Calculated properties

1. Sn5La8As (I-4): r2SCAN meta-GGA average QTAIM charge of La 1.37 e, average QTAIM charge of Sn -1.83 e, average QTAIM charge of As -1.79 e
2. PdFr2H6 (Fm-3m): r2SCAN meta-GGA average QTAIM charge of Fr 0.83 e, average QTAIM charge of Pd 0.19 e, average QTAIM charge of H -0.31 e